Calculations on an interstitial N atom in m-HfO<sub>2</sub> (spin state with total moment 1 μB for defect charge -2 and 0 μB for defect charge -3) with HISS (remark: one charge is never the lowest (negative U); the same atoms are lower as another defect; the carrier changes its orbital on the way; the host also self-traps holes; from an extrapolated curve; such barriers missed their lab check, and real ones can be far lower) yield a classical thermal barrier for hole capture from the 1D configuration-coordinate model, starting charge state -3 of 0.67 eV.